Relaxed structures from a DFT study of the gas-phase protolysis Hf(CH3O)2(OH)2 + H2O → Hf(CH3O)(OH)3 + CH3OH

They can include metastable forms and fragments. Learned potentials proposed many of the starting structures.

A free molecule (2 C, 8 H, 1 Hf and 4 O atoms, singlet), relaxed in ωB97X-D3(BJ):
15
pbc="F F F"
Hf -0.594 -0.673 -0.166
C -0.908 2.48 -1.159
H -0.973 2.543 -2.26
H -1.82 2.937 -0.735
H -0.04 3.08 -0.831
O -0.779 1.156 -0.745
C 2.241 -0.951 1.541
H 2.057 -1.279 2.58
H 2.765 0.021 1.575
H 2.912 -1.687 1.063
O 1.043 -0.844 0.837
O -0.526 -1.836 -1.713
H -0.463 -2.4 -2.478
O -2.095 -1.152 0.962
H -2.82 -1.397 1.528

A free molecule (1 C, 6 H, 1 Hf and 4 O atoms, singlet), relaxed in ωB97X-D3(BJ):
12
pbc="F F F"
Hf -0.765 0.6 0.061
C 1.841 -1.443 -0.152
H 1.531 -2.49 0.012
H 2.31 -1.375 -1.15
H 2.605 -1.189 0.604
O 0.748 -0.583 -0.059
O -1.007 1.497 -1.637
H -1.125 1.925 -2.48
O -2.345 -0.433 0.486
H -3.113 -0.944 0.722
O -0.441 1.909 1.449
H -0.239 2.528 2.144

The reactants' complex (2 C, 10 H, 1 Hf and 5 O atoms, singlet), relaxed in ωB97X-D3(BJ):
18
pbc="F F F"
Hf -0.485 -0.661 0.023
C -0.125 2.411 -0.586
H 0.065 2.825 -1.593
H -0.739 3.142 -0.029
H 0.848 2.318 -0.068
O -0.787 1.176 -0.677
C 2.45 -0.407 1.531
H 2.859 0.619 1.502
H 3.216 -1.091 1.124
H 2.272 -0.678 2.587
O 1.271 -0.49 0.792
O -0.215 -2.023 -1.427
H 0.563 -2.548 -1.624
O -1.581 -1.203 1.56
H -2.495 -1.417 1.746
O -2.509 -0.758 -1.272
H -2.445 0.142 -1.633
H -2.163 -1.355 -1.957
